Calculated properties

formula & case & theory & remark & result \\
\hline
HF-covered buckled-dimer Si0.5Ge0.5(100)-p(2×2) (6.5 HF per nm², starting from the bare surface) & reaction HF(g) → HF(surface, split or whole), 1.23 nm^2 surface supercell & RPBE//r2SCAN+rVV10 & r2SCAN+rVV10 missed its lab check on metals; a rebuilt layer, which a real surface needn't reach; one random arrangement of the alloy & mean reaction energy (from zero up to this coverage) -1.66 eV; mean reaction energy (from 4.9 per nm² up to this coverage) -1.21 eV \\
diamond(111), with one H on each top C atom, after replacing 9.1 H per nm² by Cl & reaction H(surface) + HCl(g) → Cl(surface) + H2(g), 0.88 nm² cell & HSE06//r2SCAN+rVV10 & r2SCAN+rVV10 missed its lab check on metals & mean reaction energy (from zero up to this coverage) 1.59 eV; mean reaction energy (from 4.6 per nm² up to this coverage) 2.24 eV \\
(0001)-oriented GaN with NH2 (θ = 0.75) and NH3 (θ = 0.25) on separate top Ga atoms, after Cl-for-NH2 substitution at an areal density of 8.6 × 10¹⁴ cm⁻² & reaction NH2(surface) + 1/2 Cl2(g) → Cl(surface) + 1/2 N2(g) + H2(g), 1.05 nm^2 surface supercell & rev-vdW-DF2//r2SCAN+rVV10 & not checked against measurements; the polar slab has an unscreened field & mean reaction energy (from zero up to this coverage) -0.81 eV \\
initially bare ZrN(100) in which 7.2 N per nm² have been substituted by O & reaction N(surface) + H2O(g) + 1/2 H2(g) → O(surface) + NH3(g), 0.84 nm^2 surface supercell & RPBE//r2SCAN+rVV10 & not checked against measurements & mean reaction energy (from zero up to this coverage) -0.10 eV; mean reaction energy (from 4.8 per nm² up to this coverage) 0.11 eV \\
Ge(100)-p(2×2) + 4.7 I/nm², adsorbed on the bare buckled-dimer surface & reaction HI(g) → I(surface) + 1/2 H2(g), 1.28 nm^2 surface supercell & RPBE//r2SCAN+rVV10 & r2SCAN+rVV10 missed its lab check on metals & mean reaction energy (from zero up to this coverage) -1.03 eV \\
initially bare bixbyite Y2O3(111), after replacing 6.2 O per nm² by S & reaction O(surface) + H2S(g) → S(surface) + H2O(g), 1.94 nm² cell & RPA@PBEsol//r2SCAN+rVV10 & not checked against measurements; a rebuilt layer, which a real surface needn't reach & mean reaction energy (from zero up to this coverage) 0.14 eV \\
initially bare Si(111), with adatoms and rest atoms (2×2), after adsorbing 7.8 HBr per nm² & reaction HBr(g) → HBr(surface, split or whole), 1.53 nm² cell & RPBE//r2SCAN+rVV10 & r2SCAN+rVV10 missed its lab check on metals; a rebuilt layer, which a real surface needn't reach & mean reaction energy (from zero up to this coverage) -1.23 eV; mean reaction energy (from 5.9 per nm² up to this coverage) 0.12 eV \\
4H-SiC(000-1) with each top C singly capped by H, 12.2 H per nm² of which are replaced by Br & reaction H(surface) + 1/2 Br2(g) → Br(surface) + 1/2 H2(g), 0.98 nm^2 surface supercell & r2SCAN+rVV10 & this method missed its lab check on metals; a rebuilt layer, which a real surface needn't reach; on the hexagonally stacked one of this polytype's two terraces & mean reaction energy (from zero up to this coverage) 0.84 eV \\